DFT results

ordered ScIn0.5Ga0.5O3 (Cm), oxygen-site chlorine (Cl_O) (next to 1 Ga), 1 in 18 by PBE -> ΔE_sub 3.02 eV
Pd5Ti3 (P4/mmm), titanium-site scandium (Sc_Ti) (next to 10 Pd and 4 Ti), 1 in 12 by SevenNet-l3i5 (machine-learned potential) -> ΔE_sub -0.68 eV